DFT results

| Crystal | Symmetry | Functional | Result |
|---|---|---|---|
| orthorhombic LiMgIn2 | No. 25 | r2SCAN, from the optical spectrum | Drude plasma frequency 7.05 eV |
| trigonal Al4As2O9 | No. 165 | DFT-r2SCAN | electron effective mass m* 2.73 m₀ |
| tetragonal La2N | No. 141 | DFT-PBEsol | ΔE_f -0.90 eV atom⁻¹ |
| monoclinic Y3RuI3 | No. 11 | r2SCAN+rVV10 | ω_p (maximum over directions) 1.32 eV; ħω_p,max − ħω_p,min 0.94 eV |